Computed values

Within RPBE, GaAlN2 [R3m] is found to have a ΔHf of -0.9 eV per atom.